DFT results

gas-phase reaction Cd(NMe2)2 → Cd(NMe2) + NMe2 | PBE0-D3(BJ) | Cd-L bond length in the reactant (L = leaving ligand, bound through N): 1.996 Å | overall Wiberg-Mayer bond order between the leaving ligand and the rest of the complex: 0.52 | relaxed force constant (1/compliance constant) of the scissile bond: 247 N/m | Σq_Bader over the atoms of the leaving ligand, reactant state: -0.49 e | D_e (frozen fragment geometries): 222 kJ mol⁻¹